Calculated properties

Task: estimate the r2SCAN with half a core hole result for an O atom (neighbours Ga at 1.82 Å (which has 4 O), Zn at 1.96 Å (4 O), Zn at 1.97 Å (4 O)) in amorphous GaZnO_x (Ga/Zn = 1/5) (melt-quench model no. 4, without defects, 1 eV smearing, energy calibration from the experimental ZnO peak position) (remark: not checked against measurements; a learned potential made the glass).
Answer: peak cross-section of the O K-edge absorption (1st of 2 peaks) 1.22 Mb and peak cross-section of the O K-edge absorption (2nd of 2 peaks) 0.53 Mb

Task: estimate the r2SCAN with a full core hole result for an O atom (neighbours Ga at 1.89 Å (which has 4 O), Zn at 1.99 Å (4 O), Zn at 2.02 Å (4 O), Ga at 2.08 Å (5 O)) in non-crystalline InGaZnO<sub>4</sub> formed by cooling at 270 kelvin per picosecond (melt-quench model no. 8, without defects, 1 eV smearing, energy calibration from the experimental ZnO peak position) (remark: not checked against measurements; a learned potential made the glass).
Answer: peak cross-section of the O K-edge absorption (1st of 3 peaks) 1.25 Mb, peak cross-section of the O K-edge absorption (2nd of 3 peaks) 0.78 Mb and peak cross-section of the O K-edge absorption (3rd of 3 peaks) 0.62 Mb